Within r2SCAN + T-matrix and Boltzmann transport, Se on O's site in ZnInGaO4 [R3m] (ordered model, (1 Ga + 3 Zn)-coordinated O site, neutral, 1e20 defects/cm³) (remark: this method missed its lab check; the real, disordered material conducts heat much less well) is found to have a mean phonon-defect scattering rate from the mass change alone (0.5 THz) of 0.0048 ns⁻¹, a mean phonon-defect scattering rate from the mass change alone (1 THz) of 0.083 ns⁻¹, a mean phonon-defect scattering rate from the mass change alone (1.5 THz) of 0.49 ns⁻¹, a mean phonon-defect scattering rate from the mass change alone (2 THz) of 2.2 ns⁻¹, a mean phonon-defect scattering rate from the mass change alone (3 THz) of 14 ns⁻¹ and a mean phonon-defect scattering rate from the mass change alone (4 THz) of 25 ns⁻¹.
Within RPBE + harmonic transition-state theory on rescaled rev-vdW-DF2 geometries and vibrations, inward diffusion of H at the Co/Si-terminated CoSi(100) surface (1.3 H atoms/nm², from its most stable site on the surface to that up to 2.15 Å deep, no tunneling) (remark: not checked against measurements) is found to have a log10 of the rate constant in s⁻¹ (200 °C) of 2.3, a log10 of the rate constant in s⁻¹ (300 °C) of 4.2 and a log10 of the rate constant in s⁻¹ (400 °C) of 5.5.
the Ga–Pd pair (neutral atoms, isolated) (lowest state identified, spin-unrestricted SCF) was studied in scalar-relativistic r2SCAN, where its expectation value of S² (0.3 Å apart) equals 0.75, its expectation value of S² (0.35 Å apart) equals 0.76, its expectation value of S² (0.4 Å apart) equals 0.76, its expectation value of S² (0.45 Å apart) equals 0.76, its expectation value of S² (0.5 Å apart) equals 3.75 and its expectation value of S² (0.6 Å apart) equals 0.76.
A Ga atom (neighbours O at 1.88, 1.88, 1.89, 1.94 and 2.20 Å; nearest metal Ga at 3.05 Å; 3.13 Å from the defect) at interstitial H (charge +1; as a hydroxyl; nearest metals Ga at 2.3 Å, Ga at 2.4 Å, Ga at 2.5 Å, Ga at 2.7 Å and Ga at 3.1 Å) in amorphous Ga<sub>2</sub>O<sub>3</sub> was studied in r2SCAN meta-GGA (remark: such values missed their lab check; a learned potential made the glass), where its quadrupole coupling C_Q of ⁷¹Ga equals -20.8 MHz and its field-gradient asymmetry η equals 0.75.
Within ωB97M-V/SMD//B3LYP-D4, aqueous germanium–hydrogen bond oxidation in the Ge(SiH<sub>3</sub>)<sub>2</sub>(OH)–H cluster model of SiGe with HO<sub>2</sub>⁻ as the oxidizing agent (3 additional explicit water molecules, 1 M etchant, stepwise oxidation) (remark: this method missed its lab check; probably too high, as this functional overestimates saddles with a long O-O bond) is found to have a Gibbs energy of the second transition state relative to the separated reactants (H-O forms, Ge-H breaks and O-O breaks, 25 °C) of 115.9 kJ/mol.
The reaction Si-H + HBr → Si-Br + H2 of one molecule with one Si-H bond in hydrogenated amorphous silicon carbonitride (SiCN:H) with 39% H (modelled as Si36N22C28H54) (at one 1.49 Å bond picked as typical, with the attacked Si bonded to 2 H and 2 C, and the leaving H to 1 Si) was studied in rev-vdW-DF2 on r2SCAN+rVV10 geometries (remark: barely checked against measurements; the glass is a bond-switching model; probably about 0.2 eV too low, to judge by coupled cluster on molecules), where its transition-state energy (relative to the free gas and the empty glass) equals 0.93 eV and its activation barrier (from the molecule's lowest state beside the bond) equals 1.29 eV.
An N atom (in C6H23HfN6Ti; bonded to 2 C and Ti; one of 3 alike) of the adsorbed product of the step Hf-N-H* + Ti(NMe2)4 → Hf-N-Ti(NMe2)3* + HNMe2 (earlier: HfCl4 binds at N-H and loses Cl as HCl, then NH3 replaces the grafted group's Cl with NH2, releasing HCl (three times)) on β-Si<sub>3</sub>N<sub>4</sub>(0001) slab terminated by 6.0 NH<sub>2</sub> and 6.0 NH per square nanometer of surface (adsorbed at an areal density of 0.67/nm²) was studied in r2SCAN+rVV10 (remark: the product may have lower forms), where its shortest bond length N-C equals 1.44 Å, its longest bond length N-C equals 1.45 Å, its bond length N-Ti equals 1.94 Å and its height above the adsorbate-free surface's top heavy atom equals 4.7 Å.
Within r2SCAN meta-GGA, Cl replacing Co at the coincidence heterointerface of CoSi(001) in the B20 structure and the Ti-terminated (111) face of TiN (areal solute density 1/1.15 nm⁻², commensurate 6:15 surface cells, θ = 0°, ε(TiN) = 1.5%, -2.4%) (remark: not checked against measurements; an idealized interface, with no sites tried inside the TiN; the host has moments that may be an artifact; the interface was relaxed in a higher electronic state; the solute relaxes over 1 Å off that site) is found to have a segregation energy from a substitutional site in bulk CoSi (negative if bound) (most stable site) of -4.06 eV.
Within r2SCAN+rVV10, a free-standing (01-11) film of 6 cation layers cut from hexagonal (P-3m1) La2O3 (3.9 × 3.9 × 6.1 Å cell setting, -2% equibiaxial strain, adsorbate-free) (remark: not checked against measurements) is found to have a mean bond length in cation layer 1 (counted from the surface, mean of both faces) of 2.408 Å, a mean bond length in cation layer 2 (counted from the surface, mean of both faces) of 2.440 Å and a mean bond length in cation layer 3 (counted from the surface, mean of both faces) of 2.439 Å.
Within RPBE, copper (Cu) [Fm-3m] (tensile axis ∥ [210], all other σ<sub>ij</sub> = 0) is found to have a true tensile stress (at 1% tensile strain) of 0.95 GPa, a true tensile stress (at 2.5% tensile strain) of 2.34 GPa, a true tensile stress (at 5% tensile strain) of 4.17 GPa, a true tensile stress (at 6.2% tensile strain) of 4.69 GPa, a true tensile stress (at 7.5% tensile strain) of 4.94 GPa and a true tensile stress (at 8.8% tensile strain) of 4.89 GPa.
Within r2SCAN+rVV10, the reaction Et* + H* → C2H6 (ligand's removal by adsorbed hydrogen; following C2H6 → Et* + H*) on clean (0001) surface of Ru (A = 1.01 nm² per surface cell) is found to have a Bader charge of the reacting C atom at the transition state of -0.16 e and a Bader charge of the reacting H atom at the transition state of -0.06 e.
Within ωB97M(2)//PBE0-D3(BJ), the gas-phase reaction GeCl3(NH2) → GeCl2(NH2) + Cl is found to have a bond dissociation enthalpy at 298 K of 381.5 kJ/mol.